Simulation summary

Formula	Space group	Case	Theory	Remark	Result	lab value
MnRu2Al	I4/mmm, tetragonal	-	DFT (LDA)	-	electronic density of states near the Fermi level (within about 0.4 eV) 0.497 states/eV per atom; highest spin moment of any atom 2.361 μ_B	-
WReS2Se2	Pm, monoclinic	-	r2SCAN+rVV10	-	electronic density of states near the Fermi level (within about 0.4 eV) 0.379 states/eV per atom	-
palladium disulfide	Pbca, orthorhombic	-	optB88-vdW	-	electronic density of states near the Fermi level (within about 0.4 eV) 0.198 states/eV per atom	-
WMo3N2	Cm, monoclinic	under biaxial strain of -1.5% in the (001) plane	PW91	-	electronic density of states near the Fermi level (within about 0.4 eV) 0.619 states/eV per atom	-
Li8VO6	R-3, rhombohedral	-	DFT-r2SCAN	doubtful	electronic density of states near the Fermi level (within about 0.4 eV) 0.191 states/eV per atom; spin polarisation near the Fermi level 100 %	-
W2GeSiO8	Cmm2, orthorhombic	-	DFT-PBE	-	electronic density of states near the Fermi level (within about 0.4 eV) 0.316 states/eV per atom	-
CoNi4Si10	Immm, orthorhombic	under biaxial strain of -3% in the (100) plane	DFT-r2SCAN	-	electronic density of states near the Fermi level (within about 0.4 eV) 0.171 states/eV per atom; ΔE vs. the undeformed cell 24.04 meV/atom; average of the two in-plane principal stresses (tension taken as positive) -10.79 GPa	-
HfZrTaN3	P3m1, trigonal	P = 5 GPa	DFT-r2SCAN	-	electronic density of states near the Fermi level (within about 0.4 eV) 0.342 states/eV per atom	-
Pt3Ni4Ge3Si	P3m1	+1.6% biaxial strain in the (0001) plane	DFT-r2SCAN	-	electronic density of states near the Fermi level (within about 0.4 eV) 0.424 states/eV per atom	-
Mo2SeTe3	P21/m, monoclinic	[001]–[010] shear strain: +2.25%	rev-vdW-DF2	-	electronic density of states near the Fermi level (within about 0.4 eV) 0.366 states/eV per atom; ΔE vs. the undeformed cell 0.749 meV/atom; shear stress σs 0.429 GPa	-
Pt4SSe3Te4	P3m1, trigonal	uniaxial strain ε = +2% along [0001]	PBE+D3(BJ)	-	electronic density of states near the Fermi level (within about 0.4 eV) 0.355 states/eV per atom	-
NbW3Si8	Cmmm, orthorhombic	uniaxial strain ε = -1% along [010]	DFT (LDA)	-	electronic density of states near the Fermi level (within about 0.4 eV) 0.231 states/eV per atom	-
CuSn2ZnO4	P4/nmm	on the lattice of CdSn2ZnO4	r2SCAN+D3(BJ)	doubtful	electronic density of states near the Fermi level (within about 0.4 eV) 0.206 states/eV per atom; spin polarisation near the Fermi level -14.11 %; highest spin moment of any atom 0.219 μ_B	-
Sn3CGe2	Cm	-	DFT-PBE	-	electronic density of states near the Fermi level (within about 0.4 eV) 0.153 states/eV per atom	-
HfNbSiGeO8	Cm	-	DFT-PBE	-	electronic density of states near the Fermi level (within about 0.4 eV) 0.246 states/eV per atom	-
LaRu3Si2	P6/mmm, hexagonal	P6/mmm before relaxation	DFT-PBE	-	electronic density of states near the Fermi level (within about 0.4 eV) 0.832 states/eV per atom	-
VW3S4Se4	P3m1, trigonal	-	PBE+D3(BJ)	-	electronic density of states near the Fermi level (within about 0.4 eV) 0.161 states/eV per atom; spin polarisation near the Fermi level -21.27 %; highest spin moment of any atom 0.741 μ_B	-
Ti3CN2	P21/m	-3% biaxial strain in the (001) plane	rSCAN	-	electronic density of states near the Fermi level (within about 0.4 eV) 0.335 states/eV per atom	-
AuAg9In2	Cmmm, orthorhombic	P = 6 GPa	DFT-PBE	-	electronic density of states near the Fermi level (within about 0.4 eV) 0.288 states/eV per atom	-
La2Mg17	R-3m, rhombohedral	-	rev-vdW-DF2	-	electronic density of states near the Fermi level (within about 0.4 eV) 0.413 states/eV per atom	-
MoReS3Se	P3m1, trigonal	-	PBE+D3(BJ)	-	electronic density of states near the Fermi level (within about 0.4 eV) 0.458 states/eV per atom; spin polarisation near the Fermi level 8.99 %; highest spin moment of any atom 0.390 μ_B	-
Mo4Se3Te5	Pm	-	SCAN	-	electronic density of states near the Fermi level (within about 0.4 eV) 0.264 states/eV per atom	-
WSn2TaS8	P3m1, trigonal	-	r2SCAN+rVV10	-	electronic density of states near the Fermi level (within about 0.4 eV) 0.203 states/eV per atom	-
HfW3Mo2N6	P-3m1, trigonal	P = 16 GPa	DFT-PBE	-	electronic density of states near the Fermi level (within about 0.4 eV) 0.373 states/eV per atom	-
KCoNiIn9	P-6m2, hexagonal	under biaxial strain of +1.2% in the (10-10) plane	DFT-PBEsol	doubtful: the k-mesh, or the interpolation on it, may be too coarse	electronic density of states near the Fermi level (within about 0.4 eV) 0.335 states/eV per atom	-
Au10CdSn	C2, monoclinic	under biaxial strain of +1.5% in the (001) plane	DFT-PBE	-	electronic density of states near the Fermi level (within about 0.4 eV) 0.289 states/eV per atom; ΔE vs. the undeformed cell 3.162 meV/atom; average of the two in-plane principal stresses (tension taken as positive) 1.970 GPa	-
TiTaWN3	Pm	at 1.5 GPa	r2SCAN+rVV10	-	electronic density of states near the Fermi level (within about 0.4 eV) 0.182 states/eV per atom	-
copper monotelluride	P63/mmc, hexagonal	P = 2.5 GPa	DFT-PBEsol	-	electronic density of states near the Fermi level (within about 0.4 eV) 0.321 states/eV per atom	-
IrPtNi6Si8	Pm, monoclinic	-	DFT-PBE	-	electronic density of states near the Fermi level (within about 0.4 eV) 0.279 states/eV per atom	-
Ge2SbAlTe5	P3m1, trigonal	30% unlike-species pairs, P3m1 ordering	rev-vdW-DF2	-	electronic density of states near the Fermi level (within about 0.4 eV) 0.179 states/eV per atom; E_rel (reference: P3m1 ordering, 20% unlike pairs) 5.902 meV/atom	-
potassium iron(II) fluoride	P4/mmm, tetragonal	[001]–[110] shear strain: +1.5%	DFT-PBEsol	-	electronic density of states near the Fermi level (within about 0.4 eV) 0.666 states/eV per atom; highest spin moment of any atom 3.516 μ_B; ΔE vs. the undeformed cell -0.112 meV/atom; shear stress σs 0.331 GPa	unstrained KFeF3 (perovskite, Pm-3m): ordered moment 4.4 μB (for Fe, neutron diffraction)
iron(II) sulfate	Cmcm, orthorhombic	-	DFT-PBEsol	doubtful	electronic density of states near the Fermi level (within about 0.4 eV) 0.388 states/eV per atom; spin polarisation near the Fermi level -100 %	-